Calculated properties

Zn2AlBiO6 [R3], -3% biaxial strain in the (11-20) plane, other dimensions held; r2SCAN; theoretical smallest direct gap 1.593 eV
chalcopyrite ZnSnN2; B1WC; theoretical smallest direct gap 1.192 eV
rhombohedral K2BaMo2O8 [R-3m, rhombohedral], +2% uniaxial strain along [1-100]; r2SCAN0; theoretical smallest direct gap 7.197 eV
tetragonal BaS2 [I4/mcm, tetragonal], on the lattice of SrS2; PBEsol; theoretical smallest direct gap 1.534 eV
cubic CaPbF6 [Fm-3m, cubic], at 4 GPa; GLLB-SC; theoretical smallest direct gap 7.636 eV
Ga2Al3As3Sb2 [Imm2], +3% biaxial strain in the (001) plane, other dimensions held; HSE06; theoretical smallest direct gap 1.168 eV; energy relative to the unstrained cell 19.86 meV/atom; mean in-plane stress, positive in tension 3.921 GPa
rhombohedral ordered AlP0.5Sb0.5 [R3m, rhombohedral], at 4 GPa; PBEsol; theoretical smallest direct gap 0.490 eV
trigonal Sn2PtSSe5 [P3m1, trigonal], at 2 GPa; HSE06; theoretical smallest direct gap 1.549 eV
rhombohedral ordered Sn0.1Ge0.3Si0.6 [R3m, rhombohedral], +2.4% biaxial strain in the (0001) plane; r2SCAN+SOC (remark: doubtful: the gap is so narrow that the bands may be crossed or inverted); theoretical smallest direct gap 0.133 eV
hexagonal CsScS2 [P63/mmc, hexagonal]; r2SCAN; theoretical smallest direct gap 2.917 eV
Li2LaRhO4 [P2/m]; TASK; theoretical smallest direct gap 1.722 eV
rhombohedral Sc4SSe3Te2 [R3m, rhombohedral], on the lattice of In4SSe3Te2; HISS; theoretical smallest direct gap 2.442 eV
monoclinic SnPtS2Te2 [P2/m, monoclinic], -3.6% uniaxial strain along [100], other dimensions held; HSE12s; theoretical smallest direct gap 0.403 eV
monoclinic Sr2ThCu2S5 [C2/m, monoclinic]; SG4; theoretical smallest direct gap 0.908 eV
RaPdCl6 [R-3m]; HSE06; theoretical smallest direct gap 1.862 eV
hexagonal CsRbY2Se4 [P-6m2, hexagonal]; HSE06; theoretical smallest direct gap 3.622 eV; hole mass (harmonic mean over directions) 0.605 m_e
trigonal Mg2Hg2SSe3 [P3m1, trigonal], -3% biaxial strain in the (10-10) plane; HSE06; theoretical smallest direct gap 0.893 eV; energy relative to the unstrained cell 11.14 meV/atom; mean in-plane stress, positive in tension -2.191 GPa
cubic Li2AuI [Fm-3m, cubic]; ωB97X; theoretical smallest direct gap 3.854 eV
monoclinic Ag2HgSnS3Se [Cm, monoclinic]; HSE06; theoretical smallest direct gap 0.834 eV
tetragonal ordered Sn0.125Si0.875 [I-42m, tetragonal]; HSE06; theoretical smallest direct gap 1.195 eV
monoclinic ordered ZnS0.25Se0.75 [Cm, monoclinic]; HSE06; theoretical smallest direct gap 2.541 eV
Zr3GeO8 [I-42m], +2.25% shear strain between [001] and [110]; HISS; theoretical smallest direct gap 6.847 eV
trigonal ordered Ga0.875Al0.125S [P3m1, trigonal], -0.5% uniaxial strain along [11-20]; r2SCAN+rVV10; theoretical smallest direct gap 2.267 eV
trigonal GeSi2 [P3m1, trigonal], -2.4% uniaxial strain along [0001]; r2SCAN; theoretical smallest direct gap 1.197 eV